Within DFT (r2SCAN), Ag4 Cu5 O10 [P-1] is found to have a bulk modulus B of 72 GPa. PoTe2 [P-3m1] was studied in r2SCAN+D4, where its bulk modulus B equals 23 GPa. Within r2SCAN+rVV10, Ag6 Au2 S1 Te3 [R32] is found to have a bulk modulus B of 58 GPa. LiNO3 (lithium nitrate) [P6_322] was studied in DFT (r2SCAN), where its bulk modulus B equals 39 GPa. In experiments on LiNO3 (R-3c), the bulk modulus is 40 GPa. Cr4 Cu8 Ge7 O24 [P2/m] was studied in r2SCAN+U, where its bulk modulus B equals 174 GPa. Within DFT (r2SCAN), Ir1 Rh1 Ru1 V1 [Pmmm] is found to have a bulk modulus B of 311 GPa. Fe1 O8 P2 Te1 [P-1] was studied in r2SCAN+U, where its bulk modulus B equals 19 GPa. Within DFT (r2SCAN), Ga1 Li3 P2 [Cmce] is found to have a bulk modulus B of 50 GPa.